DFT results

Task: estimate the HSE06+D3 result for AsS₂ [C2/m] (uniaxial ε_[010] = +2%, ε⊥ = 0).
Answer: calculated band gap 1.48 eV

Task: estimate the DFT-r2SCAN result for Cu₄Ni₃Ir [Cmm2].
Answer: density of states within about 0.2 eV of the Fermi level 0.780 states/eV per atom, spin polarisation near the Fermi level -48.18 %, shear modulus (Hill average) 74.97 GPa, Young's modulus (Hill average) 200.0 GPa, largest spin moment on one atom 0.620 μB and Poisson's ratio (Hill average) 0.334

Task: estimate the DFT-HSE06 result for Ru₃Ta [Pm3̄m].
Answer: density of states within about 0.2 eV of the Fermi level 0.869 states/eV per atom, mean Fermi velocity 6.072 10⁵ m/s, shear modulus (Hill average) 136.7 GPa, Young's modulus (Hill average) 358.1 GPa, elastic constant C11 422.1 GPa and elastic constant C12 260.8 GPa

Q: What does r2SCANh give for HgScCsF₆ [P312]?
A: The calculated band gap is 4.98 eV.

Task: estimate the DFT-PBEsol result for Rh₂CoFe₅ [I4/mmm].
Answer: calculated band gap 0.00 eV

Task: estimate the DFT-r2SCAN result for TaCrF₆ [P4/mmm] (P4/mmm ordering, 33% unlike pairs).
Answer: density of states within about 0.4 eV of the Fermi level 0.362 states/eV per atom, spin polarisation near the Fermi level -21.68 % and largest spin moment on one atom 3.330 μB

Q: What does DFT (LDA) give for Ga₃B₅N₆Sb₂ [Pm] (remark: doubtful: the cells may differ in a second way, such as a distortion that only some of them made, so their differences needn't come from the stated change)?
A: The density of states within about 0.4 eV of the Fermi level is 0.130 states/eV per atom.

Q: What does DFT-r2SCAN give for MnNi8Cu2 [C2/m]?
A: The density of states within about 0.4 eV of the Fermi level is 0.876 states/eV per atom, the spin polarisation near the Fermi level is -60.48 % and the largest spin moment on one atom is 3.588 μB.